Calculated properties

With r2SCAN+rVV10, we obtain for LaTe (lanthanum monotelluride) (space group P63/mmc) a wavelength of the reflectance dip of 550 nm and a reflectance R(λ_dip) of 19 %.
Calculations on Ca8Fe5Al3O20 (space group P1) with DFT-HSE06 yield a calculated minimum direct band gap of 3.60 eV.
With r2SCAN+U+rVV10, we obtain for Rb2HgFeBr6 (rubidium mercury iron bromide) (space group C2/m) a hole effective mass at 6 degrees from the direction perpendicular to the ab plane of 0.59 m_e, a m* of holes at 6° from the a-axis of 1.2 m_e and a hole effective mass along the b axis of 13 m_e.
Calculations on NbS2 (niobium disulfide) (space group P-6m2) with r2SCAN+rVV10 yield a mean Bader basin volume V_Bader of Nb of 12.6 Å³ and a mean Bader basin volume V_Bader of S of 23.2 Å³.
With DFT-r2SCAN, we obtain for HfAs2 (hafnium diarsenide) (space group Pnma) an electronic DOS at the Fermi energy of 0.090 per eV per atom.
Calculations on AgSbS (space group Pnma) with r2SCAN+rVV10 yield a stiffness coefficient c44 of 12.8 GPa, a stiffness coefficient c55 of 20.7 GPa and a stiffness coefficient c66 of 2.7 GPa.
With r2SCAN+rVV10, we obtain for Rb2AgU3S8 (space group Cm) a m*_h,a of 1.0 m_e and a hole effective mass along the b axis of 5.5 m_e.
With r2SCAN+U, we obtain for GaV2O4 (gallium vanadium oxide) (space group I41/amd) a magnitude of the V quadrupole coupling constant of 5.43 MHz, a maximum vanadium nuclear quadrupole resonance (NQR) frequency of 1.12 MHz, a zz component of the O electric-field-gradient tensor in its principal axis system of 6.04 ×10²¹ V/m², an oxygen electric field gradient (EFG) asymmetry parameter of 0.10, a magnitude of the O quadrupole coupling constant of 3.74 MHz and a maximum oxygen nuclear quadrupole resonance (NQR) frequency of 1.12 MHz.